DFT results

| compound | space group | system | method | result | experimental value |
|---|---|---|---|---|---|
| orthorhombic SnMgO$_{3}$ | Pnma, no. 62 | - | DFT-HSE06 | calculated direct gap E$_{g}$,dir 4.083 eV | - |
| tetragonal AlSb | P4$_{2}$/mnm, no. 136 | - | DFT-HSE06 | calculated direct gap E$_{g}$,dir 1.573 eV | AlSb (F-43m): smallest direct gap 2.22 eV (300 K) |
| Ruddlesden-Popper Zn$_{2}$K$_{3}$F$_{7}$ | - | - | DFT-r2SCAN | calculated direct gap E$_{g}$,dir 6.323 eV | - |
| Ba2Bi2O5 | Ima2 | - | DFT-PBEsol | calculated direct gap E$_{g}$,dir 1.042 eV | - |
| CaTlO6Br | P312 | - | DFT (LDA) | calculated direct gap E$_{g}$,dir 0.828 eV | - |
| rock salt CaO | - | +1.6% axial strain in the [110] direction | TPSSh | calculated direct gap E$_{g}$,dir 5.046 eV | unstrained CaO (NaCl structure, Fm-3m): smallest direct gap 6.88 eV (2 K, at X) |
| trigonal Cd$_{5}$MgS$_{2}$Te$_{4}$ | P3m1, no. 156 | at 6 gigapascals | TM | calculated direct gap E$_{g}$,dir 0.442 eV | - |
| triclinic PbSnGe$_{2}$Si$_{8}$ | P1, no. 1 | (010) plane strained biaxially by +1.2% | MN15 | calculated direct gap E$_{g}$,dir 2.124 eV | - |
| monoclinic NiP$_{2}$ | C2/c, no. 15 | (010) plane strained biaxially by -1.5% | revTPSS | calculated direct gap E$_{g}$,dir 0.291 eV | unstrained NiP2 (monoclinic, C2/c): band gap 0.5 eV (polycrystal, thermal gap, extrapolated to 0 K, resistivity versus temperature) |
| RbLiCu2Br4 | I222 | - | DFT (LDA) | calculated direct gap E$_{g}$,dir 2.594 eV | - |
| tetragonal MgRa$_{2}$F$_{6}$ | I4/mmm, no. 139 | - | DFT (LDA) | calculated direct gap E$_{g}$,dir 6.165 eV | - |
| tetragonal TaLiN$_{2}$ | I$\bar{4}$2d, no. 122 | - | DFT (LDA) | calculated direct gap E$_{g}$,dir 2.407 eV | - |
| InAl2BN4 | P-42m | +3.6% uniaxial strain along [001], other dimensions held | vdW-DF-cx | calculated direct gap E$_{g}$,dir 2.147 eV | - |
| AlNbO4 | I-4m2 | started as Imm2 | DFT-HSE06 | calculated direct gap E$_{g}$,dir 3.246 eV; relative energy E$_{rel}$ (reference: I$\bar{4}$m2 structure) 0.00 meV atom⁻¹ | - |
| LuVO4 | P2/c | - | DFT-HSE06 | calculated direct gap E$_{g}$,dir 3.532 eV | LuVO4 (I41/amd): band gap 3.8 eV (single crystal) |
| trigonal Al$_{2}$Mg$_{2}$Te$_{4}$Se | P$\bar{3}$m1, no. 164 | -1% axial strain in the [1$\bar{1}$00] direction | HSE06+D3 | calculated direct gap E$_{g}$,dir 1.727 eV; strain energy per atom 0.610 meV atom⁻¹; uniaxial normal stress (compression negative) -0.647 GPa | - |
| trigonal ordered AlP$_{0.25}$Sb$_{0.75}$ | P3m1, no. 156 | - | DFT-HSE06 | calculated direct gap E$_{g}$,dir 0.794 eV | - |
| tetragonal ordered Cs$_{0.5}$K$_{0.5}$LiS | P4mm, no. 99 | - | rSCAN | calculated direct gap E$_{g}$,dir 3.135 eV | - |
| monoclinic ordered K$_{1.5}$Rb$_{0.5}$GeAs$_{2}$ | Cm, no. 8 | -1% axial strain in the [100] direction | DFT-HSE06 | calculated direct gap E$_{g}$,dir 1.801 eV | - |
| monoclinic ordered Ga$_{0.5}$Al$_{0.5}$As$_{0.75}$Sb$_{0.25}$ | C2, no. 5 | - | DFT-PBEsol | calculated direct gap E$_{g}$,dir 0.747 eV | - |
| tetragonal Ga$_{5}$N$_{2}$As$_{3}$ | I$\bar{4}$m2, no. 119 | - | LAK | calculated direct gap E$_{g}$,dir 0.746 eV | - |
| tetragonal MgK$_{2}$SiTe$_{4}$ | I$\bar{4}$, no. 82 | - | DFT-r2SCAN | calculated direct gap E$_{g}$,dir 1.995 eV | - |
| post-aragonite SrCO$_{3}$ | Pmmn, no. 59 | - | DD-r2SCANH | calculated direct gap E$_{g}$,dir 8.634 eV | - |
| monoclinic ordered Sn$_{0.25}$Ge$_{0.75}$Se$_{0.25}$Te$_{0.75}$ | Pm, no. 6 | (001) plane strained biaxially by -0.5% | HISS | calculated direct gap E$_{g}$,dir 0.985 eV | - |